Within non-spin-polarized r2SCAN+rVV10//rev-vdW-DF2, the CCHCCHCO* fragmentation step giving CHCCHC* + CO* on an Ru(0001) slab (remark: the same calculation in rev-vdW-DF2 missed its lab check; these minima needn't be the lowest) is found to have a forward activation energy from the local minimum immediately preceding the transition state of 0.654 eV and a reverse Ea from the product-side minimum next to the TS of 1.371 eV.